DFT results

According to HSE06 hybrid DFT, Ru4Cu3NiP4 in P-43m, No. 215 (on the lattice of Ru4NiPd3P4) (remark: without LO-TO splitting) has a maximum zone-center phonon frequency (no LO-TO splitting) of 397 1/cm.

According to EAM (force field), AgCu3Al2 in Cmmm, No. 65 (remark: doubtful: it relaxed to a cell whose proportions differ from the given one's by over 8%; without LO-TO splitting) has a maximum zone-center phonon frequency (no LO-TO splitting) of 280 1/cm.

At the r2SCAN meta-GGA level, Pb6MgSe7 in I4/mmm, No. 139 (remark: without LO-TO splitting) shows a maximum zone-center phonon frequency (no LO-TO splitting) of 264 1/cm.

At the DFT (PBEsol) level, MgMoO4 in P21/c (remark: without LO-TO splitting) shows a maximum zone-center phonon frequency (no LO-TO splitting) of 1001 1/cm.